| formula | system | functional | remark | solution energy (taking up NH3 and giving off H2O) [eV per N] |
|---|---|---|---|---|
| free-standing (-111) slab of monoclinic (P21/c) ZrO2 with 6 cation layers | with 2 H2O taken up on each face, doped with 2 N for O and 1 O vacancy per 44 Å² cell, dopants in the second cation layer | PBEsol on r2SCAN+rVV10 geometries | not checked against measurements | 2.834 |